ZnIn₂P₂I₂ [R3m] / LDA / calculated band-gap energy 0.0 eV
Na₆SnWO₈ [P2] / r2SCAN / calculated band-gap energy 3.1 eV
rock-salt indium nitride [Fm3̄m], in the unit cell of HfN / PBE / calculated band-gap energy 0.6 eV [experimental value: unstrained InN (phase not stated): band gap = 0.7 eV (approximate, revised value)]
magnesium bromide [R3̄m] / HSE06@PBE / calculated band-gap energy 5.6 eV [experimental value: MgBr2 (P-3m1): band gap = 8.2 eV]
GaBP₂ [R3m], -4.5% (0001) biaxial strain, out-of-plane dimension fixed / rev-vdW-DF2 / calculated band-gap energy 0.0 eV
rutile manganese(II) fluoride [P4₂/mnm] / PBE+U / calculated band-gap energy 3.7 eV [experimental value: band gap = 9.0 eV (rutile)]
A15 Nb3Pt [Pm-3n] / PW91 / calculated band-gap energy 0.0 eV [experimental value: band gap = 0 eV (A15, a metal, no gap)]
Cs₂MoCl₃Br₃ [R3m] / AM05 / calculated band-gap energy 0.0 eV